DFT results

Task: estimate the HSE06+D3 result for a sheet of silicon phosphide (SiP) (space group R3̄m, #166) (layer count 3).
Answer: IP 5.68 eV

Task: estimate the HLE17 result for a (001) film of ordered Sc₀.₅Al₀.₅N (approximately 8 Å thick, {100} in cubic notation).
Answer: IP 4.06 eV

Task: estimate the HSE06+D3(BJ) result for a sheet of Ti2SiAsTe2 (space group P-4m2) (1 layer).
Answer: electronic DOS in a window of about ±0.2 eV centered on the Fermi energy 0.265 states/eV per atom

Q: What does TASK give for a sheet of WReSe₃S?
A: The electronic DOS in a window of about ±0.4 eV centered on the Fermi energy is 0.387 states/eV per atom.

Q: What does r2SCAN give for the (010) surface plane of titanium vanadium tungsten nitride TiV₂WN₂ (space group Imm2, #44) (6.3 Å thick film)?
A: The surface energy per unit area is 2.14 J m⁻².

Experiment gives Ni (P63/mmc) a = 2.495, c = 4.088 Å (α, hcp, 298 K). Experiment gives Ni (fcc, Fm-3m) a density of 8.9 g/cm³ (298 K).
Q: What does PBEsol give for hexagonal close-packed nickel?
A: The lattice constant a is 2.445 Å, the c-axis length is 4.017 Å, the ρ is 9.376 g/cm³, the mean nearest-neighbour distance is 2.445 Å and the shortest interatomic distance is 2.445 Å.

Task: estimate the PBEsol result for the Pb_Fe defect in potassium thallium iron oxide K₂TlFeO₄ (space group I4̄, #82) (on 1 of 4 sublattice sites) (remark: not the ground state).
Answer: total spin moment per cell 14 Bohr magnetons and maximum site-projected spin moment 3.683 Bohr magnetons

Q: What does HSE06+D3(BJ) give for the Pb_As defect (3-fold site) in tetraarsenic triselenide (As₄Se₃) (space group R3̄m, #166) (on 1 of 28 sublattice sites) (remark: doubtful: it includes the strain energy of another functional's geometry)?
A: The energy of substitution is 0.26 eV.

Q: What does PET-MAD-S 1.6+D3(BJ) (machine-learned potential) give for double perovskite CaHe₂ZrF₆?
A: The longitudinal wave velocity of the polycrystalline aggregate is 5.267 km/s, the isotropic aggregate V_S is 2.366 km/s and the elastic-constant Debye temperature T_D is 317.0 K.

Task: estimate the r²SCAN+rVV10 result for the Na_Mo defect (site 2 of 2) in alpha-nickel molybdate (on 1 of 4 sublattice sites).
Answer: total spin moment per cell 7 Bohr magnetons and maximum site-projected spin moment 1.651 Bohr magnetons

Q: What does LDA give for the (101̄0) surface plane of Pt₃Pd₂Cu intermetallic (space group P3̄m1, #164) (9.4 Å thick film)?
A: The WF is 5.58 eV.

Q: What does LDA give for Sc₂FeSiGe (space group C2/m, #12)?
A: The V/N is 15.6 A^3/atom.

Task: estimate the HSE06 result for the magnesium rhodium fluoride MgRhF₆ (space group R3̄, #148).
Answer: theoretical occupied-unoccupied gap 2.179 eV and maximum site-projected spin moment 0.791 Bohr magnetons

Q: What does LDA give for the (10-10) surface of SrIn5 (space group P6/mmm) (17.9 Å film)?
A: The WF is 4.02 eV.

Task: estimate the PBEsol result for the (11-20) surface of Ba2AgAuAs2 (space group P-6m2) (4.5 Å film).
Answer: surface energy per unit area 0.75 J m⁻²

Q: What does r²SCAN+rVV10 give for the Ga_Pb defect (next to 4 S and 2 Se) in PbSnSSe (space group P2/m, #10) (on 1 of 8 sublattice sites) (remark: doubtful: the cells may differ in a second way, such as a distortion that only some of them made, so their differences needn't come from the stated change)?
A: The energy of substitution is 0.76 eV.

Task: estimate the optPBE-vdW result for a (110) film of La3Zn2Al (about 13 Å thick).
Answer: electronic DOS in a window of about ±0.2 eV centered on the Fermi energy 0.885 states/eV per atom

Task: estimate the LDA result for the (001) surface plane of MgZr₃ intermetallic (space group Pmmn, #59) (11.0 Å thick film).
Answer: surface energy per unit area 1.50 J m⁻²

Q: What does PET-OMat-S (machine-learned potential) give for the Cu_Mn defect in rubidium manganese iodide RbMnI₃ (space group P6₃/mmc, #194) (on 1 of 6 sublattice sites)?
A: The energy of substitution is 1.15 eV.

Q: What does r2SCAN give for the (100) surface of Rh2In2Sn (space group P4/mbm) (3.5 Å film)?
A: The surface energy per unit area is 1.28 J m⁻².

Task: estimate the r2SCAN result for the Va_Sc× defect (next to 8 Pd and 6 Sc) in Sc₄Pd₃Zn intermetallic (space group P4/mmm, #123) (relative to the pure elements, supercell of 32 atoms).
Answer: E_form 2.35 eV

Task: estimate the r2SCAN result for the (100) surface plane of MgAu₈Al₂ intermetallic (space group C2/m, #12) (13.8 Å thick film) (remark: doubtful: it includes the strain energy of another functional's geometry).
Answer: surface energy per unit area 0.94 J m⁻²

Task: estimate the vdW-DF-cx result for the Va_Pb× defect (site 1 of 6) in ordered PbS₀.₅Se₀.₅ (space group Pm, #6) (relative to the pure elements, supercell of 24 atoms) (remark: doubtful: it includes the strain energy of another functional's geometry).
Answer: E_form 2.29 eV

Task: estimate the HSE06 result for a (001) film of MnBiSe₂Br (approx. thickness 13 Å, Sb instead of the outermost Bi).
Answer: maximum site-projected spin moment 4.543 Bohr magnetons